DFT results

At the PET-OMAD-S (machine-learned potential) level, RbLiZnO<sub>2</sub> [P3m1] shows a shear modulus (Hill average) of 42.83 GPa, a Young's modulus (Hill average) of 107.2 GPa, an elastic constant C11 of 125.3 GPa, an elastic constant C12 of 44.19 GPa, an elastic constant C13 of 38.53 GPa and an elastic constant C33 of 155.9 GPa.
At the PET-OMAD-S+D3(BJ) (machine-learned potential) level, ordered In<sub>0.75</sub>Al<sub>0.25</sub>As<sub>0.25</sub>Sb<sub>0.75</sub> [Cm] shows a shear modulus (Hill average) of 21.39 GPa, a Young's modulus (Hill average) of 56.32 GPa, a highest zone-centre vibration of the computed cell of 321.2 cm⁻¹, a Poisson's ratio (Hill average) of 0.317, a Vickers hardness (empirical estimate) of 3.230 GPa and a longitudinal speed of sound in a polycrystal of 3.789 km/s.
According to WC, HfHgCu4 [F-43m] has a shear modulus (Hill average) of 90.61 GPa, a Young's modulus (Hill average) of 233.9 GPa, an elastic constant C11 of 286.1 GPa, an elastic constant C12 of 136.5 GPa, an elastic constant C44 of 103.0 GPa and a Poisson's ratio (Hill average) of 0.291.
At the EAM (force field) level, Mo6PtCu [Pm-3] shows a shear modulus (Hill average) of 100.0 GPa, a Young's modulus (Hill average) of 261.4 GPa, an elastic constant C11 of 406.7 GPa, an elastic constant C12 of 134.4 GPa, an elastic constant C44 of 81.22 GPa and a Poisson's ratio (Hill average) of 0.306.
At the PET-OMAD-S (machine-learned potential) level, ordered PbZnS<sub>0.5</sub>TeSe<sub>0.5</sub> [Pm] shows a shear modulus (Hill average) of 13.06 GPa, a Young's modulus (Hill average) of 34.81 GPa, a Poisson's ratio (Hill average) of 0.333, a longitudinal speed of sound in a polycrystal of 2.765 km/s, a transverse speed of sound in a polycrystal of 1.385 km/s and an elastic Debye temperature of 152.7 K.
At the PET-OMat-S (machine-learned potential) level, LiNbSO6 [R3] shows a shear modulus (Hill average) of 124.3 GPa, a Young's modulus (Hill average) of 291.6 GPa, an elastic constant C11 of 308.8 GPa, an elastic constant C12 of 25.47 GPa, an elastic constant C13 of 91.67 GPa and an elastic constant C33 of 308.6 GPa.
At the MACE-MPA-0 (machine-learned potential) level, Ti4PN2S [P-6m2] shows a shear modulus (Hill average) of 117.5 GPa, a Young's modulus (Hill average) of 292.9 GPa, an elastic constant C11 of 329.5 GPa, an elastic constant C12 of 107.1 GPa, an elastic constant C13 of 138.9 GPa and an elastic constant C33 of 306.8 GPa.
According to PET-OMAD-S+D3(BJ) (machine-learned potential), CaAg2S2 [P-3m1] has a shear modulus (Hill average) of 30.84 GPa, a Young's modulus (Hill average) of 81.61 GPa, an elastic constant C11 of 123.3 GPa, an elastic constant C12 of 64.21 GPa, an elastic constant C13 of 54.83 GPa and an elastic constant C33 of 102.6 GPa.
At the DFT-PBEsol level, BaMg<sub>3</sub>SnN<sub>4</sub> [Cm] shows a shear modulus (Hill average) of 59.82 GPa, a Young's modulus (Hill average) of 150.4 GPa, a Poisson's ratio (Hill average) of 0.257, a longitudinal speed of sound in a polycrystal of 6.122 km/s and a transverse speed of sound in a polycrystal of 3.501 km/s.
At the MACE-MPA-0 (machine-learned potential) level, Ag3Al5 [Amm2] shows a shear modulus (Hill average) of 21.73 GPa, a Young's modulus (Hill average) of 59.75 GPa, a Poisson's ratio (Hill average) of 0.374, a longitudinal speed of sound in a polycrystal of 4.363 km/s, a transverse speed of sound in a polycrystal of 1.954 km/s and an elastic Debye temperature of 256.7 K.
At the SevenNet-0 (machine-learned potential) level, In<sub>3</sub>BN<sub>4</sub> [P-43m] shows a shear modulus (Hill average) of 60.26 GPa, a Young's modulus (Hill average) of 159.3 GPa, an elastic constant C11 of 205.2 GPa, an elastic constant C12 of 121.1 GPa, an elastic constant C44 of 76.71 GPa and a Poisson's ratio (Hill average) of 0.322.
At the PET-OMAD-S+D3(BJ) (machine-learned potential) level, Cd<sub>2</sub>HgIn<sub>3</sub>Sb<sub>3</sub>S<sub>3</sub> [Cm] shows a shear modulus (Hill average) of 15.53 GPa, a Young's modulus (Hill average) of 42.15 GPa, a highest zone-centre vibration of the computed cell of 290.2 cm⁻¹, an energy of mixing from CdInSbS and HgInSbS in the R3m structure of -0.247 meV/atom, a Poisson's ratio (Hill average) of 0.357 and a longitudinal speed of sound in a polycrystal of 3.441 km/s.